In the lab, unstrained GeO2 (rutile, P42/mnm) shows a highest zone-centre phonon of 870 cm⁻¹ (B2g Raman). GGA-PBEsol predicts that rutile germanium dioxide [#136] (-1% strain applied along the [110] axis) (remark: without LO-TO splitting) has a highest phonon wavenumber at q = 0 (without LO–TO splitting) of 829 cm⁻¹.
MACE-MPA-0+D3(BJ) (machine-learned potential) predicts that Hf3S4Se2 [P31m] has an elastic stiffness coefficient c44 of 9.67 GPa and a Poisson's ratio (Hill) of 0.234.
r²SCAN predicts that rhombohedral AlInO3 [#160] (remark: doubtful) has a directional harmonic mean hole mass ⟨1/m_h*⟩⁻¹ of 1.509 m₀.
r²SCAN gives orthorhombic AgMgCsS2 [#67] a lattice parameter a of 6.225 Å, a unit-cell parameter b of 14.26 Å, a c lattice constant of 6.231 Å, a calculated density of 3.953 g/cm^3 and a mean nearest-neighbour distance of 2.637 Å.
PBEsol+DMFT gives orthorhombic AgNi5 [#65] a largest screened d-shell local moment in the paramagnetic phase of 0.421 μ_B, a highest instantaneous on-site magnetic moment of the d electrons of 1.032 μ_B and a QP mass enhancement of 2.576.
SevenNet-0 (machine-learned potential) predicts that InGa3N4 [Pmm2] (remark: without LO-TO splitting) has a highest phonon wavenumber at q = 0 (without LO–TO splitting) of 626 cm⁻¹.
LDA predicts that tetragonal ordered In0.375Ga0.625Sb [#119] has a speed of sound (longitudinal, polycrystalline) of 3.870 km s⁻¹, a polycrystalline shear wave velocity of 2.142 km s⁻¹ and a Debye temperature (elastic) of 228.6 K.
rVV10 predicts that monoclinic Ti2ZrSe3H3I3 [#8] has an atomic volume of 19.9 Å^3/atom.
GGA-PBEsol predicts that Pb3Hg3Se5Te [P3m1] has an atomic volume of 34.4 Å^3/atom.
GGA-PBEsol gives trigonal Bi2CaO6 [#162] an atomic volume of 14.8 Å^3/atom.
HSE06 gives rhombohedral InYCO [#166] an atomic volume of 15.5 Å^3/atom.
HISS gives tetragonal Co3Fe2Mn [#123] (-1.2% (110) biaxial strain) an atomic volume of 11.9 Å^3/atom.